Sr2Rh4CuSb3 (C222), Co_Rh defect (site 1 of 3), 1-in-12 replacement; DFT (PBEsol); substitutional energy: 0.9 eV
PtInF6 (C2/m); r²SCAN+D3(BJ); average interlayer spacing: 4.126 Å
Mg3PtPd (Cmcm); hybrid DFT (HSE06) (remark: doubtful: it includes the strain energy of another functional's geometry); formation energy from the elements: -0.8 eV/atom
Sr3SeTe2 (C2/m), S_Se defect, 1-in-5 replacement; SevenNet-l3i5 (machine-learned potential); substitutional energy: 0.0 eV
SrNi4In2 (I4/mcm); MACE-MPA-0 (machine-learned potential); formation energy from the elements: -0.2 eV/atom
(10-11) AlB2-type chromium diboride surface (P6/mmm), 3.9 Å thick film; TM; net spin moment: 0.3 μ_B/atom
KHI2 (I4/mcm); DFT (PBEsol); computed bandgap energy: 3.8 eV
(11-20) Sn2Ge3SeTe4 surface (R3m), 4.3 Å thick film; MACE-MPA-0 (machine-learned potential); surface energy σ: 0.2 J/m2
(010) Ti4Mo3 surface (Cm), 7.9 Å thick film; DFT (LDA); density of electronic states g(E) within roughly 0.2 eV on either side of the Fermi level: 1.237 states/eV per atom
HfPt2S6 (R-3), two-dimensional crystal, 3L; rVV10; directional harmonic mean hole mass ⟨1/mh*⟩⁻¹: 0.860 mₑ
(100) Au3Cu7 surface (C2/m), 6.6 Å thick film; r²SCAN-L (remark: doubtful); work function Φ: 4.6 eV
Au3Ag3Al2 (P-62m); r²SCAN-L; density of electronic states g(E) within roughly 0.4 eV on either side of the Fermi level: 0.217 states/eV per atom
Sr3LaAg2Zn2 (Cm); PET-MAD-S 1.6 (machine-learned potential); B0: 33 GPa
trirutile Ta2VO6, Pt_Ta defect, 1-in-8 replacement; DFT (PBEsol) (remark: not the ground state; doubtful: the moment doesn't fit the electron count, so bands are partly filled on this k-mesh); computed HOMO-LUMO energy gap ΔEHL: 0.000 eV
La2RhGe (Amm2), neutral Rh interstitial, 24-atom cell; DFT (PBEsol); density of electronic states g(E) within roughly 0.4 eV on either side of the Fermi level: 0.769 states/eV per atom
PuSbTe (P4/nmm); DFT (r2SCAN); net spin moment: 1.6 μ_B/atom